Calculated properties

Formula, Space group, System, Theory, Result
YZn2Si2, P4/mmm, -, HSE06 hybrid DFT, density of states within about 0.4 eV of the Fermi energy 0.243 states/eV per atom; frequency of the highest optical mode at Γ in the computed cell 495.0 cm^-1
CdMg3Au2Pd6, I4mm, -, AM05, density of states within about 0.4 eV of the Fermi energy 0.293 states/eV per atom
Re2WO8, P-3m1, -, rVV10, density of states within about 0.4 eV of the Fermi energy 0.368 states/eV per atom
Pt3STe3Se2, R3, -, HSE06+D3(BJ), density of states within about 0.4 eV of the Fermi energy 0.240 states/eV per atom
C14 ZrAl2, P63/mmc, -, BEEF-vdW, density of states within about 0.4 eV of the Fermi energy 0.385 states/eV per atom
Mg2RhAl2In, C2/m, -, BEEF-vdW, density of states within about 0.4 eV of the Fermi energy 0.375 states/eV per atom
PbSi6C2Ge5, R3m, -, DFT-LDA, density of states within about 0.4 eV of the Fermi energy 0.080 states/eV per atom
AgCu5Pt2La4, Fmm2, -, WC, density of states within about 0.4 eV of the Fermi energy 0.634 states/eV per atom
Ca4Sn3As5, Cm, -, rev-vdW-DF2, density of states within about 0.4 eV of the Fermi energy 0.377 states/eV per atom
Ti5HfC6, P-3m1, -, r2SCAN meta-GGA, density of states within about 0.4 eV of the Fermi energy 0.138 states/eV per atom
Ga2Mn, P6/mmm, -, r2SCAN meta-GGA, density of states within about 0.4 eV of the Fermi energy 0.419 states/eV per atom; frequency of the highest optical mode at Γ in the computed cell 242.7 cm^-1
Mg2Sc2Ni, Fmmm, -, GGA-PBEsol, density of states within about 0.4 eV of the Fermi energy 0.702 states/eV per atom; frequency of the highest optical mode at Γ in the computed cell 267.7 cm^-1
Ag2CuPd3O6, P2/m, in the Pd3Ag2AuO6 lattice, DFT-LDA, density of states within about 0.4 eV of the Fermi energy 0.452 states/eV per atom
Sn2InCu3Au3Pd3, P-1, -, GGA-PBEsol, density of states within about 0.4 eV of the Fermi energy 0.405 states/eV per atom; Hill-averaged shear modulus G_H 30.32 GPa; E_VRH 85.28 GPa; frequency of the highest optical mode at Γ in the computed cell 194.6 cm^-1; enthalpy of mixing ΔH_mix from the Pmmm end members PdAuCuIn and PdAuCuSn -0.515 meV per atom; Poisson's ratio (Hill) 0.406
Co8AgPd, C2/m, -, r2SCAN meta-GGA, density of states within about 0.4 eV of the Fermi energy 0.824 states/eV per atom; spin polarisation near the Fermi level -69.26 %; frequency of the highest optical mode at Γ in the computed cell 262.9 cm^-1; maximum atom-resolved spin moment 2.048 μB
MoTi3N2, Imma, in the HfTi3N2 lattice, r2SCAN meta-GGA, density of states within about 0.4 eV of the Fermi energy 0.669 states/eV per atom